DFT results

Compound & Symmetry & System & Method & Energy difference ΔE with respect to the unstrained lattice [meV per atom] & Direction-averaged in-plane stress σip (positive for tension) [GPa] \\
\hline
tetragonal CaPbTe2 & P4/mmm & under biaxial strain of +0.8% in the (001) plane & PET-MAD-S 1.6 (machine-learned potential) & 1.437 & 0.835 \\